First-principles data

| Formula | System | Functional | Remark | Dopant segregation energy E_seg referenced to the film's middle layers (negative when segregation is favoured) [eV per Y] |
|---|---|---|---|---|
| free-standing (-111) slab of monoclinic (P21/c) Hf0.5Zr0.5O2 with 6 cation layers | Hf and Zr in alternate planes, with 2 H2O taken up on each face, doped with 2 Y for Hf and 1 O vacancy per 44 Å² cell, dopants in the outermost cation layer at the face with the higher vacuum level before doping | one-shot HSE06 on r²SCAN+rVV10 orbitals and geometries | the same calculation in r2SCAN+rVV10 missed its lab check | -0.842 |